- SiO$_{2}$/Si$_{0.75}$Ge$_{0.25}$(001) interface with the Si$_{0.75}$Ge$_{0.25}$ strained to Si, Si dangling bond (backed by two Si and one Ge, a centre of the Pb family) with added O near the interface, 0.9 Å into the Si0.75Ge0.25 from interface 1: r2SCAN meta-GGA (remark: one site in one model; the site was built around H, so may be tight; a lower structure may be missing; the passivant also bonds to other atoms; includes a wider rearrangement of the stack; its rebonding leaves an atom further out short of a bond; not checked against measurements) energy of reaction for passivation, with the atomic chemical potential fixed by O$_{2}$ molecules and E$_{F}$ at the centre of the Si$_{0.75}$Ge$_{0.25}$ band gap (negative if energy is released) -4.91 eV, passivation reaction energy (negative if exothermic) from H2O, releasing H2 (Fermi level at mid-gap of Si0.75Ge0.25) -2.42 eV
- amorphous 10:1:1 indium-gallium-zinc oxide, O atom (neighbours Zn at 2.12 Å (which has 4 O), In at 2.15 Å (5 O), In at 2.15 Å (6 O), In at 2.18 Å (5 O)), defect-free, quenched sample 7: r²SCAN ΔSCF (remark: not checked against measurements; a learned potential made the glass) XPS chemical shift ΔE$_{b}$ of the O 1s level relative to its mean in the defect-free film 0.31 eV